| Formula | System | Method | Remark | Gibbs free energy of activation ΔG‡ at 25 °C for the greatest climb from the reactants or any previously reached minimum [kJ/mol] | log10 of the Eyring rate constant per bond (s⁻¹) at 25 °C and 1 M etchant | Decimal logarithm of the second-order Eyring rate coefficient per bond in dm³ mol⁻¹ s⁻¹ at 25 °C and infinite dilution |
|---|---|---|---|---|---|---|
| Si–N bond cleavage in the silicon oxynitride cluster model Si(OSiH3)(NH2)2-NHSiH3 by H2PO4⁻ in aqueous solution | associative attack at 1 molar etchant, with 3 more water molecules included explicitly | ωB97M-V/SMD//B3LYP-D4 | this method missed its lab check; ωB97M-V's Si-N barriers are far below those from measured etch rates | 33.0 | 7.0 | 7.0 |